DFT results

MS0 gives SeSn₂Te (Cm) (-0.5% axial strain in the [100] direction) an electron effective mass of 0.16 m₀.
DFT (PBEsol) gives beta-Li₃O₄Ta (+2% axial strain in the [001] direction) (remark: doubtful) an electron effective mass of 1.57 m₀.
DFT (r2SCAN) gives C₅Si₄Ti (R3m) (+1% axial strain in the [11̄00] direction) an electron effective mass of 0.51 m₀.
LDA (VWN) predicts that Br₆Li₂Pd (R3̄) has an electron effective mass of 1.21 m₀.
DFT (r2SCAN) gives Cd₂Mg₄S₃Se₃ (P1) an electron effective mass of 0.22 m₀.
rVV10 predicts that C₁₂H₁₀Cl₂ZnN₂O₄ (P1̄) has an electron effective mass of 2.72 m₀.
hybrid DFT (HSE06) predicts that CuFeBr2I2 (P1) (-1% biaxial strain in the (001) plane) (remark: doubtful) has an electron effective mass of 6.85 m₀.
DFT (PBEsol) predicts that AlCd₂In₃Se₈ (R3̄m) has an electron effective mass of 0.05 m₀.
DFT-LDA gives AlAsHRb (P6₃mc) an electron effective mass of 0.41 m₀.
DFT-LDA predicts that BeSe₄Zn₃ (P4̄3m) (+1.5% axial strain in the [001] direction) has an electron effective mass of 0.12 m₀.
DFT (r2SCAN) predicts that CdPb₃S₄ (Imma) (remark: doubtful) has an electron effective mass of 0.28 m₀.
DFT-LDA gives CSi (P3m1) an electron effective mass of 0.35 m₀. Experiment gives CSi (alpha, wurtzite, P63mc) an electron mass of 0.6 m_e (300 K).
rVV10 predicts that C₂CdN₂ (P4₂/mnm) has an electron effective mass of 0.91 m₀.
DFT (r2SCAN) gives AgLuTe₂ (R3̄m) an electron effective mass of 0.28 m₀.
DFT (r2SCAN) predicts that Hg₄Mg₂Te₇Zn (R3m) (remark: doubtful: the gap is so narrow that the bands may be inverted) has an electron effective mass of 0.03 m₀.
rVV10 gives C₄H₄N₂O₃ (P1̄) (P = 3 GPa) an electron effective mass of 1.92 m₀.
DFT (r2SCAN) gives Cd₃S₂Te₄Zn₃ (Pm) an electron effective mass of 0.13 m₀.
DFT (r2SCAN) gives FrAg3S2 (P-3m1) (remark: doubtful) an electron effective mass of 0.49 m₀.
r2SCAN+D3(BJ) gives C₁₁H₁₅CuCl₂N₂O₂ (P1) (remark: doubtful: the result may have an error that comes from the set-up or the analysis) an electron effective mass of 7.78 m₀.
AK13 gives As₂BiLi₁₂P (Imm2) (-3.6% axial strain in the [010] direction) an electron effective mass of 0.36 m₀.
DFT (PBEsol) gives Li4CdN2 (C2/m) (+2.4% biaxial strain in the (0001) plane, other dimensions held) (remark: doubtful) an electron effective mass of 0.62 m₀.
LAK predicts that Cd₂Cs₂KMg₂RbSb₄ (Fmm2) (uniaxial [100] strain of +2.4%, laterally clamped) has an electron effective mass of 0.18 m₀.
SOGGA11 predicts that C6H2Br2N2O (P212121) (at 3 GPa) (remark: doubtful) has an electron effective mass of 4.71 m₀.
hybrid DFT (HSE06) predicts that CaSnC2O6 (R-3) (+3% biaxial strain in the (0001) plane) (remark: doubtful) has an electron effective mass of 1.50 m₀.